Calculated properties

r2SCAN+U gives Mn2VO5 in Cc a formation energy from the elements of -2.2 eV atom⁻¹.